According to SevenNet-l3i5 (machine-learned potential), Fe2NiPtB4 [No. 6] (-3% (001) biaxial strain) has a volume of 8.8 Å^3/atom.
At the GFN1-xTB (tight binding) level, SiGe [No. 53] (shear strain of +3% between the [100] and [010] directions) shows a lowest optical phonon frequency at Γ (imaginary shown as negative) of 64.29 1/cm.
At the DFT (PBE) level, GaAlO3 [No. 8] (uniaxially strained by +2% along [010]) shows a first-shell O bond distance (max.) of 2.099 Å and an average Poisson strain of -0.487 %.
According to r2SCAN meta-GGA, K2WOF4 [No. 63] has an enthalpy of formation of -2.51 eV atom⁻¹.
According to DFT (PBEsol), Sn3SiO8 [No. 71] (+2.25% (001) biaxial strain) has a conduction-band effective mass of 0.19 m_e.
According to DFT (PBE), SrMgF4 [No. 166] has an enthalpy of formation of -3.70 eV atom⁻¹.
According to CHGNet 0.3.0 (machine-learned potential), VGe3 [Pm-3n] (+1.5% uniaxial strain along [111]) has an elastic strain energy of -28.12 meV per atom and a uniaxial stress σ (positive in tension) of -7.853 GPa.
According to RPBE, an ultrathin sheet of WVSe2Te2 (at the lattice parameters of WMoSe2Te2) (remark: doubtful) has a workfunction of 4.51 eV.
According to DFT (PBEsol), beta-pyrochlore CsW2O6 (+2% (001) biaxial strain) (remark: doubtful: the average over energy may be far from the value at the Fermi level itself, and can even change the other way) has an average DOS within approximately ±0.4 eV of the Fermi level of 0.506 states/eV per atom.
At the DFT (PBE) level, TiSiC2 [No. 156] (uniaxial [0001] strain of -3%, laterally clamped) (remark: without LO-TO splitting) shows a highest optical phonon frequency at Γ of 824 1/cm.
According to DFT (PBEsol), Ta2Mo2CN3 [No. 12] has an enthalpy of formation of -0.77 eV atom⁻¹.
At the GFN1-xTB (tight binding) level, MnP-type NiSi [Pnma] (-1% biaxial strain in the (100) plane) (remark: doubtful: it relaxed to a cell whose proportions differ from the given one's by over 8%) shows an elastic strain energy of 0.791 meV per atom and a direction-averaged in-plane stress σip (positive for tension) of -1.192 GPa.
At the optB88-vdW level, Pb4Sn2Sb2O13 [No. 44] shows a calculated smallest direct gap of 1.648 eV.
At the DFT (PBE) level, rock-salt InP shows a bulk modulus K of 74 GPa. Experimentally, it has a bulk modulus of 130 GPa (6-coordinate, high-pressure phase).
At the DFT (PBE) level, NbBiO5 [No. 9] shows a conduction-band effective mass of 0.72 m_e.
At the DFT (PBEsol) level, K2SnCl6 [No. 14] shows a calculated smallest direct gap of 2.851 eV.
At the DFT (PBEsol) level, TlNbO4 [Cmmm] shows a density ρ of 7.596 g/cc, an avg. NN distance rNN of 2.015 Å, an a of 6.928 Å, a lattice constant b of 7.213 Å, a c lattice constant of 3.161 Å and an average nearest-neighbor distance at the 6-coordinate Tl site of 2.241 Å.
At the r²SCAN+D3(BJ) level, chalcopyrite MgSiN2 shows a total energy with respect to the Pna21 structure of 32.79 meV per atom.
At the PET-MAD-S 1.6+D3(BJ) (machine-learned potential) level, K2NaAlAs2 [Ibam] shows a lowest optical phonon frequency at Γ (imaginary shown as negative) of 81.23 1/cm.
At the r²SCAN+D3(BJ) level, Nb3ReS4Se4 [No. 156] (-2% (0001) biaxial strain) shows a relative change in the (0001) interplanar spacing of 0.547 %.
According to HSEsol, an ultrathin sheet of HfTi2Se6 (in-plane uniaxial ε = +1.2%, ⊥ shortest lattice translation) (remark: doubtful: the step to a band edge, which was taken from another method's bands, may not hold here) has a calculated smallest direct gap of 0.743 eV.
At the DFT-LDA level, CoFe [No. 65] shows an average DOS within approximately ±0.2 eV of the Fermi level of 0.860 states/eV per atom, an average Fermi velocity of 3.770 10⁵ m/s, a spin polarization P close to the Fermi level of -65.48 % and a largest on-site spin moment of 2.702 μ_B. When Fe0.5Co0.5 (B2, Pm-3m) is measured, the ordered moment is 3 μB (for Fe, ordered alloy, approximate value, polarised neutron diffraction).
At the DFT (PBE) level, Ge2ZrTiO6 [P4/mmm] shows a calculated smallest direct gap of 1.490 eV.
At the rev-vdW-DF2 level, ZrSn3S3Se5 [No. 156] shows a density ρ of 5.226 g/cc, an avg. NN distance rNN of 2.665 Å, an a of 3.779 Å, a c lattice constant of 24.10 Å and an average nearest-neighbor distance at the 6-coordinate Zr site of 2.646 Å.
According to MACE-MPA-0 (machine-learned potential), NaCrO2 [No. 12] ((001) biaxial strain, ε∥ = -4.5%, ε⊥ = 0) has an elastic strain energy of 52.09 meV per atom and a direction-averaged in-plane stress σip (positive for tension) of -19.25 GPa.
At the PET-OMat-S (machine-learned potential) level, MnPd4 [No. 139] shows a G_VRH of 47.73 GPa, a Hill-averaged Young's modulus of 121.0 GPa, an elastic stiffness c11 of 149.5 GPa, an elastic stiffness c12 of 18.41 GPa, an elastic stiffness c13 of 83.32 GPa and an elastic stiffness c33 of 138.1 GPa.
According to rev-vdW-DF2, WMoTe4 [No. 187] (-1% (0001) biaxial strain) has a volume of 25.0 Å^3/atom.
According to DFT (PBE), Cu3Au-type CdPt3 (at the lattice parameters of MnPt3) (remark: doubtful) has an elastic stiffness c11 of 361.7 GPa.
According to DFT (PBEsol), GaAlBP3 [No. 156] has an elastic stiffness c13 of 52.11 GPa, an elastic stiffness c33 of 241.9 GPa and an elastic stiffness c44 of 51.93 GPa.
At the r2SCAN meta-GGA level, SrAl4 [No. 139] (+0.8% (100) biaxial strain) shows a lowest optical phonon frequency at Γ (imaginary shown as negative) of 68.88 1/cm.
According to DFT (PBEsol), YNi2P2 [I4/mmm] has a volume of 13.6 Å^3/atom.
At the DFT (PBEsol) level, WSiC2 [No. 156] (uniaxial [11-20] strain of +1%, laterally clamped) shows an avg. NN distance rNN of 1.938 Å, a shortest bond length from C to its first coordination sphere of 1.889 Å and a first-shell C bond distance (max.) of 2.099 Å.